## bcc Cr(110) slab, film 10.0 angstroms in thickness
PBEsol results
remark: doubtful
average nearest-neighbour interatomic distance: 2.384 Å
extent of the slab's atomic coordinates along the surface normal: 7.822 Å
minimum distance between any two atoms: 2.370 Å

## HfZrO4 (I41/a), (110) surface, 7.1 Å film
LDA results
average nearest-neighbour interatomic distance: 1.997 Å
extent of the slab's atomic coordinates along the surface normal: 5.618 Å
minimum distance between any two atoms: 1.975 Å